| Crystal | Symmetry | Method | Remark | Calculated E_gap [eV] |
|---|---|---|---|---|
| Nd2W3O12 (neodymium tungsten oxide) | C2/c | DFT-HSE06 | 4f levels left out | 5.32 |